Calculated properties

We ran r2SCAN on Ca8Bi3PO2 in Amm2 and found that its formation energy from the elements is -1.77 eV per atom. We ran PBEsol on the Hf-Zn compound Hf₈Zn in I4/mmm, #139 and found that its D(E) averaged from about 0.2 eV below to about 0.2 eV above EF is 1.029 states/eV per atom.